CsLiSnCl6 (No. 149); MACE-MPA-0+D3(BJ) (machine-learned potential); V/N 31.9 Å^3/atom